{"compound": "alpha-Al2O3", "space_group": "R-3c", "system": "Ge on Al's site next to Zr on Al's site, in its lowest form at each charge", "method": "DFT (r2SCAN)", "remark": "not checked against measurements", "lowest eigenvalue of the elastic dipole tensor in charge state -2, with the Fermi level at the VBM (positive for lattice expansion) [eV]": 16.4, "intermediate principal value of the elastic dipole tensor (positive = expansive) for charge state -2, Fermi level at the VBM [eV]": 62.3, "largest elastic dipole eigenvalue at charge -2, Fermi energy at the valence-band maximum (positive if the lattice expands) [eV]": 62.3}
{"compound": "4H-carborundum", "system": "S(C)-Mg(Si) associate, ground-state structure at each charge state q", "method": "hybrid DFT (HSE06)", "remark": "not checked against measurements", "lowest eigenvalue of the elastic dipole tensor in charge state 0 (positive for lattice expansion) [eV]": 15.4, "middle principal value of the elastic dipole tensor P_ij at q = 0 (positive = expands the crystal) [eV]": 26.0, "elastic dipole tensor, max. principal value (q = 0, > 0 for expansion) [eV]": 26.0}